Simulation summary

Compound	Symmetry	Functional	Bulk modulus [GPa]
tetragonal La2Au4ZnSi3	P-4m2, no. 115	r2SCAN	114
cubic TiMn4Sn	F-43m, no. 216	r2SCAN	57